Calculated properties

We ran r²SCAN+rVV10 on the reaction CH3* + H* → CH4(g) (recombinative desorption) at two neighbouring top atoms (N-CH3 and N-H) on otherwise hydrogen-covered InN(000-1) surface (3/4 ML H, 1.30 nm² supercell) (remark: its electronic state is in doubt; the saddle covers only part of the step) and found that its Bader charge on the reacting H atom in the transition state is 0.26 e and its Bader charge on the reacting C atom in the transition state is -0.13 e.

When the reaction O-H* + CoCp(CO)2 → O-Co(CO)2* + CpH (first ligand exchange) on hydroxylated α-cristobalite SiO2(101) with 4.9 single silanols per nm² (A = 1.63 nm² per surface cell) is calculated with r²SCAN+rVV10, the Bader charge on the reacting H atom in the transition state is 0.15 e and the Bader charge on the reacting Co atom in the transition state is 0.76 e.

We ran r²SCAN+rVV10 on the reaction O-H* + ZrCp(NMe2)3 → O-Zr(C5H5)(NMe2)2* + HNMe2 (first ligand exchange) on hydroxylated m-ZrO2 ((-111)) with surface densities of 2.3 terminal OH, 2.3 bridging OH and 2.3 H2O per nm² (A = 1.33 nm² per surface cell) and found that its Bader charge on the reacting H atom in the transition state is 0.63 e, its Bader charge on the reacting Zr atom in the transition state is 2.31 e and its Bader charge on the reacting N atom in the transition state is -1.24 e.

When the etch step *OH + *OH → *O + H2O(g) (H2O forming from OH and a neighbouring OH; once the site has reacted with 2 HCl) on (110)-oriented rutile TiO2 with a bare surface (surface area of 1.15 nm² per cell) is calculated with r²SCAN+rVV10 (remark: sensitive to the slab's thickness), the Bader charge on the reacting H atom in the transition state is 0.63 e.